Ti6PtIn (Fm-3m) by r²SCAN -> volume 17.1 Å³ per atom
Ag2CdSiTe3Se (#8) by HSE06 -> calculated band gap 1.08 eV